Simulation summary

When the (110) Ge1 Mo2 Si3 surface [P4mm, no. 99] (t<sub>film</sub> = 9.1 Å) is calculated with r2SCAN+rVV10, the work function Φ is 4.2 eV.
We ran r2SCAN meta-GGA on the (111) Ga2 O1 Ti6 surface [Fm-3m, no. 225] (t<sub>film</sub> = 4.6 Å) and found that its work function Φ is 4.5 eV.
When the (100) C2 Co1 Sc1 surface [P4/nmm, no. 129] (t<sub>film</sub> = 8.3 Å) is calculated with r2SCAN meta-GGA, the work function Φ is 3.9 eV.
We ran DFT-LDA on the (110) surface of NbRu2Fe [P4/mmm] (4.4 Å film) and found that its work function Φ is 4.8 eV.